Simulation summary

Y3Pd2Zn9 (Immm), (112) slab by DFT-r2SCAN -> surface energy 1.38 J/m²
PbLa2Se4 (I-42d), (112) slab by r2SCAN+rVV10 -> surface energy 0.67 J/m²
Pb2IClF2 (P4/nmm), (001) surface by r2SCAN+rVV10 -> surface energy 0.13 J/m²
Au2ZnAl2 (Pmmn), (010) slab by DFT-r2SCAN -> surface energy 1.05 J/m²